First-principles data

Calculations on V5P2N in Pbam, no. 55 (element: V) with r2SCAN, harmonic yield a single-axis r.m.s. atomic displacement √⟨u²⟩ of V at T = 298 K (r2SCAN meta-GGA) of 0.059 angstrom.